{"compound": "MoO2Cl2 adsorbed on aminated monoclinic HfO2(001), with 3.8 bridging NH2 and 3.8 bridging OH per nm²", "system": "coverage 0.95 per nm², intact", "method": "r2SCAN+rVV10", "remark": "the surface is metastable, as it has a lower form", "shortest bond from adsorbate Cl to surface Hf [Å]": 2.72, "shortest bond from adsorbate Mo to surface O [Å]": 1.98, "shortest hydrogen bond (N-H···O, from the surface's H to the acceptor) [Å]": 2.16, "largest change in Mo-Cl bond length on adsorption [Å]": 0.377, "largest change in Mo-O bond length on adsorption [Å]": 0.032}